Formula; System; Method; Local magnetic moment on the solute atom [Bohr magnetons]; ΔM_tot (defective minus pristine cell) [Bohr magnetons]
fcc Ni; W_Ni; GGA-PBEsol; -0.2; -5.7
hcp Co; Ta_Co-V_Co pair, ground-state configuration along the migration path; GGA-PBEsol; -0.4; -6.6